Ba₂AuI (space group R3m, no. 160) | r²SCAN+rVV10 | dNN(Ba–Au): 3.23 Å | dNN(Ba–I): 3.69 Å
Ca6Tl5Sn (space group Cmmm), 119Sn Mössbauer spectrum | r2SCAN | Sn Mössbauer isomer shift with respect to CaSnO₃ or SnO₂: 2.12 mm/s | Mössbauer quadrupole splitting of tin: 0.08 mm/s | main component Vzz of the EFG tensor at Sn: -0.92 ×10²¹ V/m² | EFG asymmetry (Sn): 0.33
Gd₂MgO₂Se₂ (space group P4₂/nmc, no. 137) | r2SCAN | conduction-band effective mass parallel to the ab plane: 1.5 m0 | electron effective mass me* along the c direction: 1.3 m0
MnV₂Se₄S₂ (space group R3m, no. 160) | r²SCAN+rVV10 (remark: metallic, and in good metals electrons carry most of the heat) | B/G ratio: 1.77 | longitudinal speed of sound: 3.78 km s⁻¹ | transverse acoustic velocity: 2.15 km s⁻¹ | mean acoustic wave velocity: 2.39 km s⁻¹ | Debye temperature: 263 K | minimum phonon thermal conductivity: 0.61 W/(m K)
Au2UI8 (space group P-1) | r²SCAN+rVV10 | average volume per atom: 38.6 A^3/atom
PdGeTe₃ (space group C2/m, no. 12) | r²SCAN+rVV10 | stiffness matrix element C44: 22.9 GPa | stiffness matrix element C55: 7.7 GPa | stiffness matrix element C66: 9.8 GPa | stiffness matrix element C15: 2.0 GPa | stiffness matrix element C25: -0.4 GPa | stiffness matrix element C35: 0.1 GPa
Pd₄Ag₃Bi (space group I4/mmm, no. 139) | r2SCAN | number of 4d electrons per palladium atom in filled states: 9.4 | palladium 4d band centre (filled states only, Fermi level at zero): -2.56 eV | number of 4d electrons per silver atom in filled states: 9.8 | silver 4d band centre (filled states only, Fermi level at zero): -4.49 eV | number of 6s electrons per bismuth atom in filled states: 1.7 | bismuth 6s band centre (filled states only, Fermi level at zero): -11.57 eV
Co₂FeS₄ (space group Fd3̄m, no. 227) | r2SCAN | me*: 1.10 m0
BaCoRhO₆ (space group P1, no. 1) | r²SCAN+U | number of 5p electrons per barium atom in filled states: 5.9 | centroid of the occupied Ba 5p PDOS (E_VBM = 0): -10.58 eV | number of 3d electrons per cobalt atom in filled states: 6.9 | centroid of the occupied Co 3d PDOS (E_VBM = 0): -3.46 eV | number of 4d electrons per rhodium atom in filled states: 6.5 | centroid of the occupied Rh 4d PDOS (E_VBM = 0): -4.45 eV
SrPtZn11 (space group C2/m) | r2SCAN | interband part of Im ε(ω) at a photon energy of 0.5 eV: 134 | interband part of Im ε(ω) at a photon energy of 0.75 eV: 77 | interband part of Im ε(ω) at a photon energy of 1 eV: 47 | interband part of Im ε(ω) at a photon energy of 1.25 eV: 34 | interband part of Im ε(ω) at a photon energy of 1.5 eV: 27 | interband part of Im ε(ω) at a photon energy of 2 eV: 20
RbBiP₂S₆ (space group P2₁, no. 4) | r²SCAN+rVV10 | number of 3p electrons per sulfur atom in filled states: 4.6 | centroid of the occupied S 3p PDOS (E_VBM = 0): -2.02 eV
Sr₂CoHfO₆ (space group P4/mmm, no. 123) | r²SCAN+U (remark: metallic, and in good metals electrons carry most of the heat) | B/G ratio: 1.66 | longitudinal speed of sound: 6.69 km s⁻¹ | transverse acoustic velocity: 3.87 km s⁻¹ | mean acoustic wave velocity: 4.29 km s⁻¹ | Debye temperature: 548 K | minimum phonon thermal conductivity: 1.5 W/(m K)